First-principles data

## dissociation of adsorbed CH3OH into adsorbed CH2OH and H on Ir(211) at an EtCp precoverage of 1.6 nm⁻², 1.82 nm² cell
harmonic transition-state theory on rev-vdW-DF2 results
remark: this method missed its lab check on clean surfaces' barriers; the barrier may be too high, as the path starts above the reactants' lowest state; any barrier to entering the layer is left out
log10 of the reaction probability per collision from the gas (300 °C, if the layer doesn't block it): -0.7

## the reaction Si2H6* → 2 SiH3* on Mo(110) precovered with 8.9 Cl per nm², 1.12 nm² cell
harmonic transition-state theory on optB88-vdW//rev-vdW-DF2 results
remark: the same calculation in rev-vdW-DF2 missed its lab check on clean surfaces' barriers; the layer rearranges into a higher form than its reference, and a lower one may exist; any barrier to entering the layer is left out; only an estimate, as no saddle converged
log10 of the reaction probability per collision from the gas (300 °C, if the layer doesn't block it): -16.3